Calculated properties

crystal; theory; remark; surface reaction energy ΔE, each adsorbate in its own cell [eV]
reaction CHC(O)CC(O)O* + O* → CC(O)CC(O)O* + OH* on the Ir(100) surface; RPBE//rev-vdW-DF2; not checked against measurements; 0.19